Computed values

the Bi₂SbTe(101̄0) surface [R3̄m] (8.0 Å thick film) was studied in PBEsol, where its mean distance to the nearest neighbour equals 3.013 Å, its distance between the film's outermost nuclei equals 7.190 Å and its shortest distance between two atoms equals 2.979 Å.
A neutral interstitial B atom in Ni₃CrS₄ [P4̄3m] (periodic cell with 32 atoms) was studied in PBEsol+DMFT, where its largest lasting moment of a d shell in the paramagnet equals 0.239 μB and its largest instantaneous moment of a d shell equals 1.920 μB.
Pt3Ag5 [P4/mmm] was studied in r2SCAN, where its density of states within about 0.2 eV of the Fermi level equals 0.704 states/eV per atom.
Within HSE06, a (112̄0) surface slab of CuPtNb (thickness ≈ 9 Å, Ni substituted for the outermost Cu) is found to have a work function of 4.56 eV.